crystal; space group; case; theory; remark; result
isolated Br⁰–Ag⁰ atom pair; -; lowest-lying state found, classical elastic scattering, repulsive part of the interaction, vs. relative kinetic energy; scalar-relativistic MP2; not checked against measurements; "momentum-transfer cross section (at 100 eV) 4.54 Å²; momentum-transfer cross section (at 300 eV) 2.97 Å²; momentum-transfer cross section (at 1000 eV) 1.68 Å²; momentum-transfer cross section (at 3000 eV) 0.875 Å²"
bare monoclinic HfO2(-111); -; "F atom (in C5HF6O2; bonded to C; F-C 1.33 Å; one of 2 alike) of reacted hexafluoroacetylacetone (enol) (split into C5HF6O2 (on Hf) and H (on O)), coverage 0.76 per nm²"; HSE06 ΔSCF on r²SCAN+rVV10 geometries; "its lab check passed, but had no case like this; other products may be lower"; core-level F 1s binding energy (from the vacuum level of the adsorbate-free surface, calibrated to one measured line) 694.10 eV
tetragonal (P42/nmc) HfO2 with Lu on 12.5% of the cation sites and Ta on 12.5% of the cation sites; -; stress-free, one quasi-random Hf24Lu4Ta4O64 cell; r²SCAN+rVV10; "this method missed its lab check; the tetragonal cell is distorted, and is tetragonal only on average"; "mean static permittivity (at fixed strain) 40.5; lowest principal static permittivity (at fixed strain) 22.3; middle principal static permittivity (at fixed strain) 46.1; highest principal static permittivity (at fixed strain) 53.2"
clean silicon (001) 2×1 surface under an equibiaxial in-plane strain of −3.0%; -; "reaction Bi (second layer) + Si (top layer) → Bi (top layer) + Si (second layer) (direct exchange between the top two layers; the two bonded atoms swap places directly, with no adatom or vacancy to help), periodic surface cell, 2.22 nm²"; rev-vdW-DF2//r²SCAN+rVV10; not checked against measurements; reaction energy -1.65 eV
gas-phase reaction SiF4(C2H4) → SiF4 + C2H4; -; -; PBE0-D3(BJ); "not checked against measurements; a ligand is only loosely held"; "bond dissociation enthalpy at 298 K 5.5 kJ/mol; reaction entropy at 298 K and 1 bar 91 J/(mol K)"
self-trapped-hole peroxide state (q = +2) in amorphous InGaZnO4 quenched at 3 K/ps; -; on atoms within a few Å of an O site at the VBM, initially bonded to Ga (1.82 Å), Zn (1.89 Å) and Zn (1.90 Å), EF at the CBM, relative to the pristine film; HSE; "a learned potential made the glass; not checked against measurements, and a related check on crystals missed; one site in one model"; formation energy (charge +2) 3.45 eV
[WO2(OH)2(H2O)2](aq) + HF(aq) = [WO2F(OH)(H2O)2](aq) + H2O; -; -; DLPNO-CCSD(T)/CBS//B3LYP-D4 plus ωB97M-V/SMD solvation with no outer waters; not checked against measurements, and ωB97M-V/SMD's mean absolute error on binding constants is 8.1 log units; log10 of the equilibrium constant at 25 °C 6.7
an isolated pair of neutral Ar and Nb atoms; -; lowest electronic state found, relative to the separate atoms; scalar-relativistic LDA; not checked against measurements; "interaction energy (1.2 Å apart) 54.97 eV; interaction energy (1.3 Å apart) 36.72 eV; interaction energy (1.4 Å apart) 24.66 eV; interaction energy (1.5 Å apart) 16.52 eV; interaction energy (1.6 Å apart) 10.99 eV; interaction energy (1.8 Å apart) 4.420 eV"
4H-SiC; -; complex formed by B at the Si position and F in an interstitial position (B_Si–F_i), lowest-energy configuration for each charge state; HSE; "the pair may not be bound; its two charges lie on unlike sites or axes; not checked against measurements"; "transition level above the valence band top at a hydrostatic volume change of -1.5% (0/-2) 2.189 eV; transition level above the valence band top at a hydrostatic volume change of +1.5% (0/-2) 2.206 eV; transition level above the valence band top at -2% biaxial strain in the (001) plane (0/-2) 2.354 eV; transition level above the valence band top at +2% biaxial strain in the (001) plane (0/-2) 1.872 eV; transition level above the valence band top at -1% strain under uniaxial stress along [100] in the most favourable orientation (0/-2) 2.183 eV; transition level above the valence band top at +1% strain under uniaxial stress along [100] in the most favourable orientation (0/-2) 2.120 eV"
Cl⁻/GeCl2(py) DEA channel (gas phase, GeCl(py) as the neutral fragment); -; py: pyridine; PBE0-D3(BJ)//ωB97X-D3(BJ); not checked against measurements; thermochemical threshold energy at 0 K 0.43 eV
gas-phase reaction W(CF3)Cl5 → WCl5 + CF3; -; -; a collision-limit estimate on ωB97M(2)//PBE0-D3(BJ); "not checked against measurements; spin-orbit coupling is treated only roughly"; "log10 of an upper bound on the high-pressure rate constant in s⁻¹ (200 °C) 8.9; log10 of an upper bound on the high-pressure rate constant in s⁻¹ (300 °C) 10.6; log10 of an upper bound on the high-pressure rate constant in s⁻¹ (400 °C) 11.8"
H-covered diamond(001)-2×1; -; neutral N atom on C's site, periodic surface cell, 1.01 nm²; r²SCAN+rVV10; "a carrier lies partly on the slab's underside; includes a rearrangement of the surface"; "mean length of the N atom's bonds to the host (in the second atomic layer) 1.47 Å; mean length of the N atom's bonds to the host (in the third atomic layer (between the dimer rows)) 1.48 Å; mean length of the N atom's bonds to the host (in the third atomic layer (under a dimer row)) 1.46 Å; mean length of the N atom's bonds to the host (in the fourth atomic layer (between the dimer rows)) 1.49 Å"
(11-26)[1-100] STGB in hcp Re; -; -; r²SCAN; -; shortest Re-Re distance 2.54 Å
electron-induced heterolytic cleavage GaClI → GaI⁺ + Cl⁻ in the gas phase; -; -; PBE0-D3(BJ)//ωB97X-D3(BJ); not checked against measurements; thermochemical threshold energy at 0 K 7.78 eV
gas-phase dissociative electron attachment e⁻ + BMe(NEt2) → B(NEt2) + CH3⁻; -; -; B2GP-PLYP-D3(BJ)//ωB97X-D3(BJ); not checked against measurements; thermochemical threshold energy at 0 K 2.97 eV
CaRhIn; Pnma; r²SCAN geometry, b < a < c setting; r²SCAN+SOC + Boltzmann transport with a constant relaxation time; "the same calculation in r2SCAN missed its lab check on Hall coefficients for a constant mean free path; a component's sign depends on the scattering that is assumed"; "ordinary weak-field Hall coefficient at 295 K (negative if electron-like) (field along a) 0.239 ×10⁻¹⁰ m³/C; ordinary weak-field Hall coefficient at 295 K (negative if electron-like) (field along b) -3.70 ×10⁻¹⁰ m³/C; ordinary weak-field Hall coefficient at 295 K (negative if electron-like) (field along c) 0.401 ×10⁻¹⁰ m³/C; ordinary weak-field Hall coefficient at 295 K (negative if electron-like) (averaged over directions) -1.02 ×10⁻¹⁰ m³/C"
the gas-phase reaction SiF4(py) → SiF4 + pyridine; -; py: pyridine; ωB97M(2)//PBE0-D3(BJ); not checked against measurements; bond dissociation enthalpy at 298 K 37.0 kJ/mol
aqueous cleavage of the Si-N bond of Si(NH2)2(OH)-NHSiH3 (a cluster model of silicon nitride) by water (helped by NH4⁺); -; explicit solvation by 3 further H2O, 1 mol dm⁻³ etchant, by an associative mechanism; r²SCAN-D4/SMD//B3LYP-D4; this method missed its lab check; "Gibbs energy of the reactant complex relative to the separated reactants (25 °C) 10.8 kJ/mol; Gibbs energy of the first transition state relative to the separated reactants (Si-O forms and H transfer, 25 °C) 40.4 kJ/mol; Gibbs energy of the first intermediate relative to the separated reactants (adduct, 25 °C) -12.7 kJ/mol; Gibbs energy of the second transition state relative to the separated reactants (H transfer, 25 °C) 2.2 kJ/mol; Gibbs energy of the second intermediate relative to the separated reactants (adduct, 25 °C) -7.4 kJ/mol; Gibbs energy of the third intermediate relative to the separated reactants (adduct, 25 °C) -5.7 kJ/mol"
Pt; Fm-3m; Zr_Pt at the (111) CTB; RPBE on r²SCAN geometries; not checked against measurements; "segregation energy (on the site nearest the fault plane, negative if bound) -0.043 eV; segregation energy (on the lowest site near the fault, negative if bound) -0.097 eV"
hexafluoroacetylacetone (enol) adsorbed on hydroxylated bixbyite Y2O3(111), with 3.1 bridging OH per nm²; -; coverage 0.52 per nm², reacted: split into C5HO2F6 (on Y) and H (on O), 1 O-H bond opened; ωB97M-V//r²SCAN+rVV10; "not checked against measurements; other products may be lower"; reactive adsorption energy from the gas (negative if exothermic) -3.09 eV
Al; Fm-3m; interstitial B paired with interstitial N, supercell with 108 lattice sites; r²SCAN; "not checked against measurements; only an order of magnitude, with no vibrational entropy"; "log10 of the equilibrium pairing constant (the pairs' concentration over the product of the lone atoms', all per host atom, in dilute solution at 100 °C) 4.8; log10 of the equilibrium pairing constant (the pairs' concentration over the product of the lone atoms', all per host atom, in dilute solution at 400 °C) 3.2"
the gas-phase reaction ZnF2 → ZnF + F; -; -; ωB97M(2)//PBE0-D3(BJ); -; reaction enthalpy at 298 K 497.4 kJ/mol
H-terminated Si(001)-(2×1) under +3.0% biaxial strain; -; "reaction PH3(g) + H* → PH2* + H2(g) (exchange with a surface group; the two bonds swap partners) at a surface Si atom, periodic surface cell, 2.51 nm²"; transition-state theory on RPBE//r²SCAN+rVV10; not checked against measurements; "log10 of the rate of crossing the barrier in s⁻¹ (from the gas at 1 Torr, per free site, 400 °C) -14.1; log10 of the rate of crossing the barrier in s⁻¹ (from the gas at 1 Torr, per free site, 600 °C) -10.1; log10 of the rate of crossing the barrier in s⁻¹ (from the gas at 1 Torr, per free site, 800 °C) -7.5; log10 of the rate of crossing the barrier in s⁻¹ (from the gas at 1 Torr, per free site, 1000 °C) -5.8"
single Mo adatom on Mo(110) with a 3:1 Mo:Ni mixed surface layer; -; -; transition-state theory on r²SCAN+rVV10; "not checked against measurements; the added element's arrangement is assumed"; "rate per path of hopping in the easiest direction (25 °C) 5.2e-06 s⁻¹; rate per path of hopping in the easiest direction (100 °C) 0.019 s⁻¹; rate per path of hopping in the easiest direction (250 °C) 230 s⁻¹; rate per path of hopping in the easiest direction (400 °C) 41000 s⁻¹"
tetragonal (P42/nmc) ZrO2 with Te on 6.25% of the cation sites; -; stress-free, one quasi-random Zr30Te2O64 cell; r²SCAN; the same calculation in r2SCAN+rVV10 missed its lab check; energy relative to the polar Pca21 phase 48.5 meV per formula unit
polar orthorhombic (Pca21) Hf0.5Zr0.5O2 with Se on 3.12% of the anion sites; -; stress-free, one quasi-random Hf16Zr16O62Se2 cell; r²SCAN+rVV10; -; "mean static permittivity (at fixed strain) 25.2; static permittivity along the long axis a (at fixed strain) 21.9; static permittivity along b (at fixed strain) 25.7; static permittivity along the polar axis c (at fixed strain) 28.0"
the reaction CHNH* → CNH* + H* on Ru(0001); -; -; rev-vdW-DF2; -; "C-H distance in the transition state (breaking bond) 1.48 Å; magnitude of the transition state's imaginary frequency (rigid slab) 713 cm-1; net Bader charge on the adsorbate in the transition state -0.57 e; zero-point correction to the forward barrier -0.17 eV"
initially bare CoSi2(111), ending in a Si-Co-Si trilayer, after adsorbing 12.8 F per nm²; -; removal of one surface atom as SiF4(g), 1.10 nm^2 surface supercell; rev-vdW-DF2//r²SCAN+rVV10; "not checked against measurements; a rebuilt layer, which a real surface needn't reach; an upper bound"; removal energy (at the easiest site found, with any ligands taken from the surface) 0.50 eV
the Al vacancy on Al-terminated I4/mmm Al4Ca(101); -; ideal cut, lowest-energy termination; PBEsol + transition-state theory with r²SCAN vibrations; "the same calculation in r2SCAN missed its lab check on pure metals' adatoms; the barrier is too low for transition-state theory; this ideal face wouldn't be stable in equilibrium"; "log10 of the defect's own diffusion coefficient in cm²/s at 300 °C (along [010]) -2.2; log10 of the surface mass-transport diffusivity δD in cm³/s at 100 °C (along [010], stoichiometric crystal) -11.2; log10 of the surface mass-transport diffusivity δD in cm³/s at 300 °C (along [010], stoichiometric crystal) -10.2; log10 of the surface mass-transport diffusivity δD in cm³/s at 400 °C (along [010], stoichiometric crystal) -9.9"
aqueous equilibrium [WO3(OH)]⁻ + C2H2O4 ⇌ [WO2(C2O4)(OH)(H2O)]⁻; -; ligand, in any protonation state: oxalate; PBE0-D3(BJ)/SMD//B3LYP-D4 with no outer waters; not checked against measurements, and ωB97M-V/SMD's mean absolute error on binding constants is 8.1 log units; log10 of the equilibrium constant at 25 °C 9.1
TiN(111) covered by a complete O layer continuing the N sublattice, with H on one third of the O atoms; -; reaction O-H* + Si(nPr)(OMe)3 → O-Si(nPr)(OMe)2* + MeOH (Si(nPr)(OMe)3 = trimethoxy(propyl)silane), 0.93 nm² supercell, gas pressure 10 Pa; transition-state theory on rev-vdW-DF2//r²SCAN+rVV10; this method missed its lab check on sticking probabilities; "log10 of the reverse rate constant in s⁻¹ (250 °C) -0.1; log10 of the reaction probability per collision (250 °C) -8.3"
P21/c monoclinic phase of ZrO2 with K dopants at 6.25% of cation sites and charge-neutralizing O vacancies at 4.69% of sites; -; fully relaxed, single Zr30K2O61 SQS; r²SCAN; -; "mean static permittivity (at fixed strain) 19.8; lowest principal static permittivity (at fixed strain) 16.5; middle principal static permittivity (at fixed strain) 21.2; highest principal static permittivity (at fixed strain) 21.6"